Calculated properties

compound  case  method  remark  result
fluorinated rutile TiO2(110), with 5.2 terminal F and 5.2 bridging F per nm²  band of the symmetric Ti-F stretch of F bonded to two Ti (mixed with the motion of the slab's own bonds; 6 modes per cell), 1.1 nm² cell  r2SCAN+rVV10  one of several forms of this termination  average length of the bonds undergoing the stretching vibration 1.973 Å; Cartesian interatomic force constant along the bond 5.2 eV/Å²
amorphous SiO2 with 4.1 OH per nm²  band of the antisymmetric C-H stretch of CH3 bonded to N (mixed with the symmetric C-H stretch of CH3 bonded to C; antisymmetric C-H stretch of CH2 bonded to C and N; the lower in wavenumber of 2 such; one mode per cell) at the reacting site after the step (O)2Hf(NEtMe)2* + H2O → (O)2Hf(NEtMe)(OH)* + HNEtMe (earlier: Hf(NEtMe)4 binds at O-H and loses NEtMe as HNEtMe, then the grafted group loses NEtMe as HNEtMe to another O-H), 1.5 nm² cell  PBEsol  one small patch, and a learned potential made the glass; the product may have lower forms  average length of the bonds undergoing the stretching vibration 1.109 Å
bare (111)-oriented Rh  band of the antisymmetric B-F stretch of F bonded to B (one mode per cell) at the reacting site before the step F* + BF2* → BF3 (earlier: BF3 dissociates at its bond to F), 1.0 nm² cell  r2SCAN+rVV10  -  average length of the bonds undergoing the stretching vibration 1.343 Å; Cartesian interatomic force constant along the bond 28.6 eV/Å²
otherwise H-covered Si(110)  band of the Si-H stretch of SiH bonded to three Si (2 modes per cell) at the reacting site after the step SiHCl3(g) → SiHCl2* + Cl* (at two bonded surface atoms (bare Ge and bare Ge)), 1.3 nm² cell  rev-vdW-DF2  the product may have lower forms  average length of the bonds undergoing the stretching vibration 1.501 Å
amorphous InGaZnO4 surface model (OH coverage = 6.9 nm⁻²)  band of the symmetric Si-Cl stretch of Cl bonded to Si (mixed with the skeletal bend at Si bonded to two Cl, O and Si; the 3rd highest in wavenumber of 3 such; one mode per cell) at the reacting site before the step O-Si(SiCl3)Cl2* + H2O → O-Si(SiCl3)Cl(OH)* + HCl (earlier: Si2Cl6 binds at O-H and loses Cl as HCl; SiCl3 = trichlorosilyl), 1.2 nm² cell  rev-vdW-DF2  one small patch, and a learned potential made the glass  average length of the bonds undergoing the stretching vibration 2.068 Å
bare hexagonal La2O3(0001)  band of the antisymmetric C-H stretch of CH3 bonded to N (the higher in wavenumber of 2 such; one mode per cell) at the reacting site after the step SiMe3(NMe2) → SiMe3* + NMe2*, 1.2 nm² cell  rev-vdW-DF2  the product may have lower forms  average length of the bonds undergoing the stretching vibration 1.106 Å
bare (111)-oriented Ir  band of the symmetric Si-C stretch of CH3 bonded to Si (one mode per cell) at the reacting site after the step SiMe3* → SiMe2* + Me* (earlier: SiMe3(NMe2) dissociates at its bond to NMe2), 1.0 nm² cell  rev-vdW-DF2  the product may have lower forms  average length of the bonds undergoing the stretching vibration 1.895 Å
hydroxylated (-111) surface of monoclinic HfO2 with 2.3 terminal OH/nm² and 2.3 bridging OH/nm²  band of the symmetric C-H stretch of CH2 bonded to C and Si (one mode per cell) at the reacting site after the step O-H* + Si(nPr)Cl3 → O-Si(nPr)Cl2* + HCl, 1.3 nm² cell  r2SCAN+rVV10  the product may have lower forms  average length of the bonds undergoing the stretching vibration 1.097 Å; Cartesian interatomic force constant along the bond 29.0 eV/Å²